Simulation summary

[r2SCAN meta-GGA] zinc-blende GaSb in F4̄3m, substitutional Ti on the Ga site, total magnetic moment 1 μB for q = 0 and 2 μB for q = -1: mass-weighted lattice relaxation ΔQ between the 0 and -1 charge states = 1.32 amu^½ Å, maximum atomic displacement between charge states 0 and -1 = 0.03 Å
[optB88-vdW//rev-vdW-DF2] the reaction SiH3Cl* → SiH3* + Cl* on Si-terminated tetragonal WSi2(112) precovered with 4.0 N(CH3)2 per nm², 1.24 nm² cell (remark: not checked against measurements): ΔE_rxn (species adsorbed separately) = -0.80 eV
[r2SCAN meta-GGA] hexagonal Ti₂AlC in P6₃/mmc, MAX phase, shear system (0001)[21̄1̄0], all other stress components held at zero (remark: not checked against measurements): critical engineering shear strain at the stress peak = 14 %
[r2SCAN meta-GGA] C vacancy (V_C) near the SiO₂/4H-SiC(112̄0) interface, 4H-SiC region, 6.9 Å from interface no. 1, 4 Si in the site's first coordination shell (remark: one site in one model; shallow levels aren't counted): favoured charge state with the Fermi energy at the 4H-SiC VBM = 2 e, stable charge state at the CBM of 4H-SiC = -2 e
[rev-vdW-DF2//r2SCAN+rVV10] pristine AlN(112̄0), neutral Sb atom on N's site, 1.07 nm² surface cell (remark: r2SCAN+rVV10 missed its lab check; includes a rearrangement of the surface): E_seg (layer 5 → top layer), negative if favourable = -7.26 eV, segregation energy from the fifth atomic layer to the second atomic layer (negative if favourable) = -1.66 eV, E_seg (layer 5 → layer 3), negative if favourable = -0.63 eV, segregation energy from the fifth atomic layer to the fourth atomic layer (negative if favourable) = -0.13 eV
[r2SCAN+rVV10//rev-vdW-DF2] SiH₃CH₃* → CH₃* + SiH₃* step on a mixed Co/Si-terminated CoSi(100) slab carrying 1.3 co-adsorbed iPr-amd per nm², 1.56 nm² cell, iPr-amd: N,N'-diisopropylacetamidinate (remark: not checked against measurements; it may split as it lands; the slab's lower magnetic state isn't used): ΔE_rxn (species adsorbed separately) = -0.27 eV
[r2SCAN+rVV10] HfO₂(1̄11) (monoclinic, hydroxylated, 2.3 terminal OH nm⁻² + 2.3 bridging OH nm⁻²), surface Hf atom (bonded to 6 O, and to O of the adsorbate; 1.6 Å below the adsorbate-free surface's top heavy atom) beside the adsorbed product of the step O-GaEt2* + H2O → O-GaEt(OH)* + C2H6 (earlier: GaEt3 binds at O-H and loses Et as C2H6), surface coverage 0.76 nm⁻² (remark: the product may have lower forms): minimum Hf–O bond length = 2.07 Å, Hf-O bond length (max) = 2.29 Å, Hf–O(ads) bond length = 2.20 Å
[HISS + one-dimensional multiphonon theory with HSE06 coupling] quartz (SiO₂) in P3₂21, substitutional Mg on the Si site neighboring an O vacancy defect, total spin moment of 1 μB in the -1 charge state and 0 μB in the -2 charge state, with a metastable structure in the -2 charge state (remark: the repulsion is overstated; depends on where the coupling is taken; such values missed their lab check badly, and real capture can be far faster): direct non-radiative multiphonon capture cross-section for electrons at 300 K, defect initially in charge state -1 = 3.1e-19 cm²